Formula, Symmetry, System, Functional, Remark, Result
MgLaSn, P4/nmm, "(100) surface, 4.6 Å film", HSE, -, calculated band-gap energy 0.00 eV
AgCs2Cl(001) slab, Cmcm, 14.6 Å film, HISS, doubtful: the gap is so narrow that the bands may be crossed or inverted, calculated minimum direct energy gap 0.087 eV